When aragonite-type PbCO$_{3}$ is calculated with PBE, the formation enthalpy is -1.39 eV atom⁻¹. As measured, it has a formation enthalpy of -699.2 kJ/mol (cerussite, 298.15 K).
When Na$_{6}$MnS$_{4}$ (P6$_{3}$mc, #186) is calculated with r2SCAN, the formation enthalpy is -1.27 eV atom⁻¹.